Calculated properties

Within DD-PBE0 on HSE06 geometries, a defect pair of a Li atom occupying a Ga lattice site and an In atom occupying a Ga lattice site (Li<sub>Ga</sub>–In<sub>Ga</sub>) in wurtzite gallium mononitride (charge -1, spin 1/2, about Cs symmetry, nucleus: Ga with 4 N at 1.93 to 1.97 Å, 1.94 Å from the atom with the most spin) is found to have a ⁶⁹Ga quadrupole coupling constant of 15.5 MHz and a site spin magnetisation (Voronoi-cell integration) of -0.007 electrons. An O atom (of a hydroxyl; neighbours In at 2.17 Å (which has 5 O), In at 2.26 Å (6 O), Zn at 2.26 Å (5 O); H at 0.971 Å; 0.97 Å from the defect) at interstitial H (charge +1; as a hydroxyl; nearest metals In at 2.6 Å, Zn at 2.7 Å, In at 2.8 Å, Zn at 2.9 Å and In at 3.0 Å) in a-In–Ga–Zn–O with cation ratio In:Ga:Zn = 1:2:1 was studied in LAK on r²SCAN geometries (remark: such values missed their lab check; a learned potential made the glass), where its nuclear quadrupole coupling constant C_Q of ¹⁷O equals -7.07 MHz and its electric field gradient asymmetry parameter equals 0.71. Within rev-vdW-DF2 with HSE06 band edges, interstitial Au in rhombohedral BaTiO3 (space group R3m) (with the pure elements as reservoirs) (remark: a lower state may be missing; not checked against measurements) is found to have a defect formation enthalpy with the Fermi energy at midgap of 5.76 eV and a q minimizing the formation energy E<sub>f</sub>(q) at E<sub>F</sub> = E<sub>g</sub>/2 above the VBM of 3 e. Within optB88-vdW on rev-vdW-DF2 geometries, an ordered monolayer of the phosphonic acid C4H11O3P (R-PO(OH)2 → RPO3H* + ½ H2, R = butyl) on Al(111) (clean surface) (3.63 molecules per nm², 1 per cell) (remark: this kind of calculation missed its lab check; such changes were mostly too negative; noisy by about 0.05 eV; a thicker slab binds a little more weakly) is found to have a work function shift relative to the uncoated surface of -1.69 eV. Within DD-PBE0 on HSE06 geometries, a defect pair of a H interstitial and a Hf atom occupying an Al lattice site (H<sub>i</sub>–Hf<sub>Al</sub>) in θ-aluminum(III) oxide (charge +1, spin 1/2, on the Al site with 6 O at a mean 1.93 Å, about Cs symmetry, nucleus: Al with 6 O at 1.88 to 2.00 Å, 4.75 Å from the atom with the most spin) (remark: this charge is never the stable one) is found to have an aluminum-27 nuclear quadrupole coupling eQV_zz/h of 3.62 MHz and a site spin magnetisation (Voronoi-cell integration) of 0.005 electrons. A C atom (in C6H18N3V; bonded to 3 H and N; one of 6 alike) of the adsorbed product of the step Si-H* + V(NMe2)4 → Si-V(NMe2)3* + HNMe2 on H–Si(100)(2×1) with one Si–H bond per dimer atom (coverage 0.85 per nm²) was studied in r²SCAN+rVV10 (remark: the product may have lower forms), where its d<sub>min</sub>(C–H) equals 1.09 Å, its max. C-H bond distance equals 1.10 Å, its length of the C–N bond equals 1.44 Å and its height above the topmost non-hydrogen atom of the adsorbate-free surface equals 4.3 Å. the aqueous cleavage of the Si-Si bond of SiH2(SiH3)-SiH3 (a cluster model of silicon) by water (1 further explicit water, in pure water, direct path with no adduct) was studied in ωB97M-V/SMD//B3LYP-D4 (remark: this method missed its lab check), where its electronic part (gas phase) of the Gibbs activation barrier at 25 °C equals 160.5 kJ mol⁻¹, its solvation contribution to the Gibbs free energy of activation (implicit solvent, 25 °C) equals -39.6 kJ mol⁻¹, its zero-point component ΔE<sub>ZPE</sub> of the Gibbs activation energy at 25 °C equals 1.4 kJ mol⁻¹, its thermal contribution to the activation enthalpy (excluding zero-point energy) at 25 °C equals -2.7 kJ mol⁻¹ and its entropic barrier −TΔS‡ at 25 °C equals 38.8 kJ mol⁻¹. perovskite CaTiO<sub>3</sub> with 1 Ca replaced by Bi and 1 Ti by Sc in a supercell of 8 formula units (one quasi-random cell, stress-free) was studied in r²SCAN+rVV10 (remark: not checked against measurements; the perovskite cell's tilts and polarity may come from its cation order), where its E − 0.875 E(perovskite CaTiO<sub>3</sub>) − 0.125 E(perovskite BiScO<sub>3</sub>) equals 54.4 meV per formula unit. Within PBE0-D3(BJ)//ωB97X-D3(BJ), the gas-phase dissociative electron attachment e⁻ + WCl5(OtBu) → WCl5⁻ + OtBu (remark: not checked against measurements) is found to have a thermodynamic energy threshold E<sub>thr</sub> at 0 K of -0.36 eV. Within r²SCAN+rVV10, an isolated C adatom on the clean, W-terminated WC(0001) surface (remark: not checked against measurements) is found to have an adsorption energy relative to the free atom (negative = bound) of -7.171 eV. Within HSE06 ΔSCF on r²SCAN+rVV10 geometries, a Ta atom (in C8H24N4Ta; bonded to 4 N, and to 2 O of the surface) of the adsorbed product of the step O-H* + Ta(NMe2)5 → O-Ta(NMe2)4* + HNMe2 on amorphous HfO<sub>2</sub> surface at a coverage of 6.7 OH per nm² (coverage 0.84 per nm²) (remark: its lab check passed, but had no case like this; one small patch, and a learned potential made the glass; its calibration, in a metal, may not carry over; the product may have lower forms; less sure for a transition metal in a compound) is found to have a Ta 4f7/2 binding energy (referenced to the vacuum level of the adsorbate-free surface, calibrated to one measured line) of 29.83 eV. A Zn atom (bonded to 5 O; 3.46 Å from the defect) at interstitial H (charge -1; as a hydroxyl; nearest metals Ga at 2.4 Å, In at 2.5 Å, Ga at 2.5 Å, Zn at 2.6 Å and Zn at 2.6 Å) in a-In–Ga–Zn–O with cation ratio In:Ga:Zn = 5:1:6 was studied in DFT-r2SCAN (remark: not checked against measurements; a learned potential made the glass; it may ionize in a larger cell; metals trap two of the electrons, and in HSE06 such forms are almost never as stable as charge +1; includes a lasting rearrangement of the glass; without the cell's charged background, about 0.2 eV higher per unit of positive charge; with the core hole its sign may differ), where its initial-state Zn 1s core-level binding energy shift relative to the Zn average in the defect-free film equals -0.11 eV and its defect-induced initial-state shift in the Zn 1s binding energy of the same atom equals 0.07 eV.